Calculated properties

According to r²SCAN on r²SCAN+rVV10 geometries, a surface O atom (bonded to 3 Ti; 1.9 Å below the surface's top heavy atom; one of 9 alike) of hydroxylated anatase TiO2(001) at a terminal OH coverage of 4.7 nm⁻² (remark: the real surface's full reconstruction is left out) has a ground-state partial charge on O from Bader analysis of -1.20 e, a net Bader charge of the core-ionized oxygen atom, core-hole charge included of -0.77 e and a spread of the O 1s initial-state shifts across like atoms (highest minus lowest) of 0.20 eV.

At the r²SCAN + transition-state theory with r²SCAN vibrations level, an Al interstitial in Al8Mo3 in #12 (unit cell angle β = 101°) (remark: this method missed its lab check on diffusion in compounds) shows a log10 of the defect diffusion coefficient along the a axis in cm²/s at 300 °C of -12.7.

According to r²SCAN+rVV10, the band of the symmetric N-H stretch of weakly hydrogen-bonded NH2 bonded to Si (4 modes per cell) at the reacting site after the step N-H* + MoF6 → N-MoF5* + HF on β-Si3N4(0001) with 6.0 NH2 and 6.0 NH per nm² (1.5 nm² cell) (remark: such values missed their lab check in r2SCAN+rVV10; the product may have lower forms) has an ω_harm (intensity-weighted mean) of 3521 cm⁻¹ and a harmonic vibrational frequency upon H-to-D isotopic substitution of 2547 cm⁻¹.

At the r2SCAN level, N on the B site in h-boron nitride (at the measured lattice, charge 0, atom: N with 3 N at 1.48 Å, part of the defect) shows a ground-state q_Bader(N) of 0.00 e and a Δq_Bader(N) relative to the pristine bulk of 2.22 e.

According to rev-vdW-DF2, substitutional Sn at the Ni site 0.2 Å below the Al/Ni-terminated NiAl(110) surface (Sn moves off-site on relaxation) has a Sn height above the topmost atoms of the clean surface of 1.25 Å, an off-site displacement of Sn of 1.45 Å, a distance from the tin atom to its nearest aluminum neighbor of 2.87 Å, a distance from the tin atom to its nearest nickel neighbor of 3.15 Å, a net Bader charge of Sn of -0.36 e and a maximum displacement of the host atoms of 0.11 Å.

At the scalar-relativistic r²SCAN level, the Rb + Os system (two neutral atoms in free space) (lowest state found, positive when the dipole vector (− to +) points toward Os) shows a dipole moment with the atoms 0.8 Å apart of -0.31 D, a dipole moment with the atoms 0.9 Å apart of -0.77 D, a dipole moment with the atoms 1 Å apart of -0.58 D, a dipole moment with the atoms 1.1 Å apart of -0.12 D, a dipole moment with the atoms 1.2 Å apart of 0.07 D and a dipole moment with the atoms 1.3 Å apart of -0.02 D.

At the HSE06 on r²SCAN geometries level, a Zn atom (bonded to 4 O and 1 H; to 4 O without the defect; 1.88 Å from the defect) at an O vacancy holding one H (charge -1; as H on metal; the missing O was bonded to 1 In and 3 Zn; nearest metals Zn at 1.5 Å, Zn at 1.7 Å, Zn at 1.8 Å, Zn at 2.6 Å and Zn at 2.9 Å) in indium zinc oxide (amorphous, 1 In per 3 Zn) (remark: such values missed their lab check; a learned potential made the glass; metals trap two of the electrons, and in HSE06 such forms are almost never as stable as charge +1) shows a ⁶⁷Zn C_Q of -18.4 MHz.

At the ωB97M-V/SMD//B3LYP-D4 level, the aqueous cleavage of the Ta-O bond of TaO(OH)2-OTaO(OH)2 (a cluster model of Ta2O5) by HF2⁻ (3 further explicit waters, etchant at 1 mol/L, a path on which the metal first binds the new group) (remark: this method missed its lab check; includes the metal's uptake of water; the metal may hold too few waters; forms with a further bridge, which can be much lower, were left out) shows an electronic energy of the third intermediate relative to the separated reactants (with the bond whole and a new group other than water on the metal) of -218.2 kJ/mol and a product complex (PC) electronic energy relative to infinitely separated reactants of -185.2 kJ/mol.

At the DLPNO-CCSD(T)/CBS//B3LYP-D4 plus ωB97M-V/SMD solvation level, the process NH2OH + SiH(SiH3)3 → SiH(ONH2)(SiH3)2 + SiH4 in the aqueous phase (1 M undissociated species in pure water, implicit solvent only) (remark: checked against only a few measurements) shows a change in Gibbs energy on reaction at 25 °C of -47.8 kJ/mol.

According to HSE06 on r²SCAN geometries, an O atom (bonded to 4 In; to 3 In without the defect; 3.02 Å from the defect) at an O vacancy (charge 0; the missing O was bonded to 2 In and 1 Ga; nearest metals In at 1.6 Å, In at 1.8 Å, In at 2.7 Å, Ga at 2.8 Å and Ga at 3.4 Å) in a-InGaZnO (In:Ga:Zn = 2:1:1) (remark: such values missed their lab check; a learned potential made the glass; the sign means little, as η is near 1) has a ¹⁷O C_Q of 1.86 MHz.

According to transition-state theory on rev-vdW-DF2//r²SCAN+rVV10, MoO2Cl2 adsorbed on a full inhibitor layer of methanesulfonic acid (bound by MeSO3H + OH* → CH3SO3* + H2O; 3.6 per nm²), less one molecule per cell, on amorphous Al2O3 with 7.2 OH per 100 Å² of surface (1.11 nm² periodic slab model) (remark: not checked against measurements; one patch of a glass that a learned potential made; the slab has a lower form; with estimated vibrations) has an activation energy of non-dissociative desorption at 400 °C (Arrhenius) of 1.04 eV, a log10[k_des,mol (s⁻¹)] at 250 °C of 7.6, a log10[k_des,mol (s⁻¹)] at 400 °C of 9.8 and a log10[k_des,mol (s⁻¹)] at 550 °C of 11.2.

At the rev-vdW-DF2 level, F atom adsorbed on the surface of a freestanding 1T-HfS2 monolayer (remark: the same atoms are lower as another defect; such values missed their lab check) shows a transition level (+/−) above Ev of -0.15 eV, a transition level (+/−) below Ec of 1.37 eV and an ε(+1/-1) − E_vac of -6.67 eV.

At the TASK on r²SCAN geometries level, N-substituted SiGe (F-43m, 3.7% N occupancy on the Si site, 8.7×10²⁰ cm⁻³) (neutral dopants arranged periodically in an ordered alloy, fixed undoped r2SCAN cell, without spin-orbit interaction) (remark: not checked against measurements) shows a computed undoped band-gap energy Eg0 of 1.106 eV.

At the r²SCAN+rVV10 level, a free-standing (011) slab of polar orthorhombic (Pca21) ZrO2 with 8 cation layers ([001] polar axis, NH groups replacing oxygen one for one, 1 per 38 Å² on each face, face polarity from the unrelaxed cut) (remark: not checked against measurements; the film left that phase as it relaxed, and what it became depends on the search; sensitive to the arrangement of H; the k-mesh can miss a band edge) shows an ionization energy I at the face with positive polarization charge of 5.46 eV, an ionisation energy I of the surface with negative bound charge of 5.45 eV, an EA of the positively polarized surface of 1.73 eV, a depth of the conduction band minimum below the vacuum level of the negative polar face of 1.72 eV and a computed bandgap energy (counting any surface states) of 3.73 eV.

According to PBEsol, Pca2₁ ZrO2 with 9.38% Sr on cation sites, compensated by vacancies on 4.69% of O sites (zero external stress, one Zr29Sr3O61 SQS supercell, one domain, index 1 for the long axis and 3 for the polar axis, pointing along P relative to fluorite) (remark: not checked against measurements) has a piezoelectric stress constant e33 of -1.11 C/m², a piezoelectric stress constant e31 of 0.21 C/m², a piezoelectric stress constant e32 of -0.93 C/m², a piezoelectric stress constant e15 of 0.27 C/m² and a piezoelectric stress constant e24 of 0.77 C/m².

At the DLPNO-CCSD(T)/CBS//B3LYP-D4 plus ωB97M-V/SMD solvation level, aqueous-phase acidic hydrolysis of the silicon–nitrogen bond by H3O⁺ in silicon nitride modeled as the Si(NH2)2F-NHSiH3 cluster (no further explicit waters, etchant at 1 mol/L, associative path) (remark: this method missed its lab check; the change with temperature is unreliable; probably overstates the barrier, as another protonated group would leave first; a lower path may exist; with so few waters the separated reactants lie too high, so the etchant seems too reactive; ωB97M-V's Si-N barriers are far below those from measured etch rates) shows a log10 of the pseudo-first-order Eyring rate constant per bond in s⁻¹ at 80 °C and 1 mol/L etchant of -7.5 and a log10 of the pseudo-first-order Eyring rate constant per bond in s⁻¹ at 160 °C and 1 mol/L etchant of -3.7.